Formula  Symmetry  Theory  Shear modulus [GPa]  Elastic modulus [GPa]  experimental value
Sr₂Ti₆O₁₁N₂  #12  r²SCAN  70  180  -
Sc4HfCo5  P4/mmm  r²SCAN  70  173  -
Sc₄Te₄Se  #12  r²SCAN  36  87  -
hexagonal BaTiO3  P63/mmc  r²SCAN  85  216  BaTiO3 (P4mm): Young's modulus 110 GPa (298 K, poled ceramic); BaTiO3 (tetragonal, P4mm): shear modulus 67 GPa (293 K, polycrystal average from single-crystal data)
Ta₂Co  #140  r2SCAN+rVV10  85  229  -
Hf₅NiAs₃  #193  r²SCAN  73  188  -
YMgAl  #189  r²SCAN  48  114  -
1T-NiTe2  P-3m1  r2SCAN+rVV10  27  69  -
γ-CuBr  #216  r²SCAN  12  32  -
Ba3Ag4As4  Immm  r²SCAN  25  65  -
C₆H₄O₄N₂  #14  r2SCAN+rVV10  6  15  -
PtC₆N₄H₁₂Cl₂  #2  r2SCAN+rVV10  6  16  -